At the r²SCAN+U level, NiH2F6 in C2/c shows an electron DOS mass mde of 38 mₑ, an effective density of states in the conduction band at 300 K of 5.8e+21 cm^-3, a CB1–CB2 separation within the CBM spin channel of 0.00 eV, a mh of 21 mₑ, a valence band DOS mass of 14 mₑ and an effective density of states in the valence band at 300 K of 1.3e+21 cm^-3.

At the r2SCAN level, BCaNiRh2 in #123 shows a nickel site moment of 0.45 μ_B and a rhodium site moment of 0.18 μ_B.

According to r2SCAN, Ag5EuIn in #62 has an energy width ΔE of the hyperbolic window of 0.00 eV and a mean interband ε″ (800–2500 nm) of 50.

At the r²SCAN+rVV10 level, Ra3SrTe4 in #65 shows a cell volume per atom of 44.5 Å³ per atom.

At the r2SCAN level, Ga2Pt9Sb in #123 shows a Re εr at 633 nm wavelength of 16 and an absorptive part ε2 of the complex permittivity for 633 nm light of 42.

At the HSE06 level, Ca2CdIrO6 in #148 shows a calculated band gap Eg of 1.88 eV.

At the r2SCAN level, RuZn in #129 shows a Ru 4d PDOS per atom integrated over occupied states of 7.4, a barycentre of the filled part of the Ru 4d band referenced to the Fermi energy of -3.21 eV, a Zn 3d PDOS per atom integrated over occupied states of 10 and a barycentre of the filled part of the Zn 3d band referenced to the Fermi energy of -7.95 eV.

According to HSE06, CoCs2O12U3 in #166 has a max abs(m) in Co atomic spheres of 1.02 μ_B.

At the r2SCAN level, C4Nb2Ti3 in #12 shows a mean interband ε″ (800–2500 nm) of 29.

At the r²SCAN+rVV10 level, Ra2PoO in P4/nmm shows a Po 6p PDOS per atom integrated over occupied states of 5.4, an occupied Po 6p band centre relative to the VBM of -0.77 eV, an O 2p PDOS per atom integrated over occupied states of 5.5 and an occupied O 2p band centre relative to the VBM of -1.26 eV.

At the r²SCAN+rVV10 level, Rb5SI2Br in Cmcm shows an E_form of -1.57 eV per atom.

According to r²SCAN+rVV10, I6InNa2Sc in #146 has a nearest-neighbour bond length d(Sc–I) of 2.89 Å, a nearest-neighbour bond length d(Na–I) of 3.13 Å and a nearest-neighbour bond length d(In–I) of 3.30 Å.